Within r2SCAN+rVV10, In3Te in No. 59 is found to have a N_5s(EF) of In in states/(eV·In atom) of 0.088, a N_5p(EF) of In in states/(eV·In atom) of 0.27, a N_5s(EF) of Te in states/(eV·Te atom) of 0.041 and a N_5p(EF) of Te in states/(eV·Te atom) of 0.27.
La7Mg3Rh2 in Cm was studied in r²SCAN, where its N_5d(EF) of La in states/(eV·La atom) equals 1.07, its N_4f(EF) of La in states/(eV·La atom) equals 0.093 and its N_4d(EF) of Rh in states/(eV·Rh atom) equals 0.19.
Sn5In2Mg in No. 44 was studied in r²SCAN, where its N_5s(EF) of In in states/(eV·In atom) equals 0.16, its N_5p(EF) of In in states/(eV·In atom) equals 0.30, its N_5s(EF) of Sn in states/(eV·Sn atom) equals 0.083 and its N_5p(EF) of Sn in states/(eV·Sn atom) equals 0.45.
Within r²SCAN, MoV2Ti2 in No. 12 is found to have a N_3d(EF) of Ti in states/(eV·Ti atom) of 1.16, a N_3d(EF) of V in states/(eV·V atom) of 1.23 and a N_4d(EF) of Mo in states/(eV·Mo atom) of 0.60.
Y4InGe3 in Pmm2 was studied in r²SCAN, where its N_4d(EF) of Y in states/(eV·Y atom) equals 0.79, its N_5s(EF) of In in states/(eV·In atom) equals 0.012, its N_5p(EF) of In in states/(eV·In atom) equals 0.30, its N_4s(EF) of Ge in states/(eV·Ge atom) equals 0.007 and its N_4p(EF) of Ge in states/(eV·Ge atom) equals 0.18.
Rh3NiLa2As4 in No. 115 was studied in r²SCAN, where its N_5d(EF) of La in states/(eV·La atom) equals 0.52, its N_4f(EF) of La in states/(eV·La atom) equals 0.10, its N_3d(EF) of Ni in states/(eV·Ni atom) equals 1.09, its N_4d(EF) of Rh in states/(eV·Rh atom) equals 0.64, its N_4s(EF) of As in states/(eV·As atom) equals 0.044 and its N_4p(EF) of As in states/(eV·As atom) equals 0.33.
PtLaBaTe3 in No. 63 was studied in r2SCAN+rVV10, where its N_5d(EF) of Ba in states/(eV·Ba atom) equals 0.11, its N_5d(EF) of La in states/(eV·La atom) equals 0.24, its N_4f(EF) of La in states/(eV·La atom) equals 0.11, its N_5d(EF) of Pt in states/(eV·Pt atom) equals 0.99, its N_5s(EF) of Te in states/(eV·Te atom) equals 0.010 and its N_5p(EF) of Te in states/(eV·Te atom) equals 0.46.
Y2ZrRh2 in Immm was studied in r²SCAN, where its N_4d(EF) of Y in states/(eV·Y atom) equals 0.77, its N_4d(EF) of Zr in states/(eV·Zr atom) equals 1.39 and its N_4d(EF) of Rh in states/(eV·Rh atom) equals 0.40.
Within r²SCAN, Pt3Pd4Mg in No. 12 is found to have a N_4d(EF) of Pd in states/(eV·Pd atom) of 1.27 and a N_5d(EF) of Pt in states/(eV·Pt atom) of 1.69.
La3Ir4Zn4 in Immm was studied in r²SCAN, where its N_5d(EF) of La in states/(eV·La atom) equals 0.37, its N_4f(EF) of La in states/(eV·La atom) equals 0.067, its N_5d(EF) of Ir in states/(eV·Ir atom) equals 0.37 and its N_3d(EF) of Zn in states/(eV·Zn atom) equals 0.010.
Al3Pt4Zr2 in No. 64 was studied in r²SCAN, where its N_4d(EF) of Zr in states/(eV·Zr atom) equals 1.04, its N_5d(EF) of Pt in states/(eV·Pt atom) equals 0.26 and its N_3p(EF) of Al in states/(eV·Al atom) equals 0.30.
Within r2SCAN+rVV10, Ba2AgAu3Bi4 in P-4m2 is found to have a N_5d(EF) of Ba in states/(eV·Ba atom) of 0.29, a N_4d(EF) of Ag in states/(eV·Ag atom) of 0.076, a N_5d(EF) of Au in states/(eV·Au atom) of 0.13, a N_6s(EF) of Bi in states/(eV·Bi atom) of 0.021 and a N_6p(EF) of Bi in states/(eV·Bi atom) of 0.54.